When the gas-phase reaction TiCl4 → TiCl3 + Cl is calculated with PBE0-D3(BJ), the reaction enthalpy at 298 K is 369.1 kJ mol⁻¹ and the reaction entropy at 298 K and 1 bar is 148 J/(mol K).